Calculated properties

Compound, Space group, System, Functional, Remark, Result
ZrInCuSe3, #63, "Zr-site vacancy, at the allowed chemical potentials that minimize its formation energy", r²SCAN with HSE06 band edges, -, defect formation energy at the valence band maximum (q = 0) 2.62 eV; defect formation energy at the valence band maximum (q = -1) 2.62 eV; defect formation energy at the valence band maximum (q = -2) 2.63 eV; defect formation energy at the valence band maximum (q = -3) 2.64 eV; defect formation energy at the valence band maximum (q = -4) 2.66 eV
PrErH2Cl4, P-6m2, "Zr on Pr's site, in equilibrium with the phases into which the crystal would decompose", r²SCAN+rVV10 with HSE06 band edges, -, defect formation energy at the valence band maximum (q = +1) -1.43 eV; defect formation energy at the valence band maximum (q = 0) 2.16 eV; defect formation energy at the valence band maximum (q = -1) 7.15 eV
MgBa2As2, #36, "Pr substituting for Ba, under growth conditions most conducive to the defect, on the 4a site at (0, 0.04, 0)", r²SCAN+rVV10 with HSE06 band edges, -, defect formation energy at the valence band maximum (q = +1) -0.80 eV; defect formation energy at the valence band maximum (q = 0) 0.63 eV
AgMnO4, P21/c, "Ag vacancy, in equilibrium with the phases into which the crystal would decompose", r²SCAN with HSE06 band edges, -, defect formation energy at the valence band maximum (q = 0) 2.00 eV; defect formation energy at the valence band maximum (q = -1) 2.18 eV
Ra2B5O9I, #34, "B-site vacancy, 4c position, (x, y, z) = (0.26, 0.99, 0.13), growth chemical potentials minimizing the defect's E_form", r²SCAN with HSE06 band edges, further charges may be stable, defect formation energy at the valence band maximum (q = -3) 13.84 eV
Zn4Te3Se, #215, "Te-on-Se antisite, at the allowed chemical potentials that minimize its formation energy", r²SCAN+rVV10 with HSE06 band edges, "Its formation energy is below zero at every Fermi level, so either the crystal takes up this defect in bulk, or a competing phase that would limit it isn't listed", defect formation energy at the valence band maximum (q = 0) -0.12 eV
BaGeSi3O9, #188, "H interstitial, at the allowed chemical potentials that minimize its formation energy", r²SCAN with HSE06 band edges, -, defect formation energy at the valence band maximum (q = +1) -1.78 eV; defect formation energy at the valence band maximum (q = 0) 3.32 eV; defect formation energy at the valence band maximum (q = -1) 6.74 eV
Na2Ge3P3, C2/m, "N on P's site, site 4i at 0.44 0 0.13, in the growth that favours it most", r²SCAN with HSE06 band edges, -, defect formation energy at the valence band maximum (q = 0) 1.47 eV
zinc-blende gallium antimonide, -, "Zn substituting for Ga, at the allowed chemical potentials that minimize its formation energy", r²SCAN+rVV10 with HSE06 band edges, -, defect formation energy at the valence band maximum (q = 0) 0.22 eV; defect formation energy at the valence band maximum (q = -1) 0.23 eV
ZnCdTe2, #115, "Cd-site vacancy, at the allowed chemical potentials that minimize its formation energy", r²SCAN+rVV10 with HSE06 band edges, -, defect formation energy at the valence band maximum (q = +2) 2.03 eV; defect formation energy at the valence band maximum (q = 0) 1.86 eV; defect formation energy at the valence band maximum (q = -1) 1.96 eV; defect formation energy at the valence band maximum (q = -2) 2.54 eV
BiAgCa2S4, #42, "Ca-on-Bi antisite, at the allowed chemical potentials that minimize its formation energy", r²SCAN with HSE06 band edges, further charges may be stable, defect formation energy at the valence band maximum (q = +1) 1.19 eV; defect formation energy at the valence band maximum (q = 0) 0.66 eV; defect formation energy at the valence band maximum (q = -1) 0.75 eV
huntite-type YAB, -, "N substituting for O, lattice site 9e (0.41, 0, 0.5), growth environment where the defect forms most readily", r²SCAN with HSE06 band edges, further charges may be stable, defect formation energy at the valence band maximum (q = 0) 2.87 eV; defect formation energy at the valence band maximum (q = -1) 5.72 eV
half-Heusler NiYSb, -, "Te substituting for Sb, at the allowed chemical potentials that minimize its formation energy", r²SCAN with HSE06 band edges, -, defect formation energy at the valence band maximum (q = +1) 0.21 eV; defect formation energy at the valence band maximum (q = 0) 0.62 eV
V2O3(SeO4)2, C2/c, "Co on V's site, in equilibrium with the phases into which the crystal would decompose", r²SCAN with HSE06 band edges, -, defect formation energy at the valence band maximum (q = +4) -2.06 eV; defect formation energy at the valence band maximum (q = +3) -1.73 eV; defect formation energy at the valence band maximum (q = +1) -0.49 eV; defect formation energy at the valence band maximum (q = 0) 1.36 eV; defect formation energy at the valence band maximum (q = -1) 3.55 eV; defect formation energy at the valence band maximum (q = -2) 8.05 eV
Cd2Si2AsP3, #5, "P-on-Si antisite, at the allowed chemical potentials that minimize its formation energy", r²SCAN with HSE06 band edges, -, defect formation energy at the valence band maximum (q = +1) 0.13 eV; defect formation energy at the valence band maximum (q = -1) 3.40 eV; defect formation energy at the valence band maximum (q = -2) 5.57 eV; defect formation energy at the valence band maximum (q = -3) 8.02 eV
CoGeTe, Pbca, "Te vacancy, in the growth that favours it most", r²SCAN with HSE06 band edges, -, defect formation energy at the valence band maximum (q = +2) 2.71 eV; defect formation energy at the valence band maximum (q = +1) 2.27 eV; defect formation energy at the valence band maximum (q = 0) 2.56 eV; defect formation energy at the valence band maximum (q = -1) 3.85 eV; defect formation energy at the valence band maximum (q = -2) 4.69 eV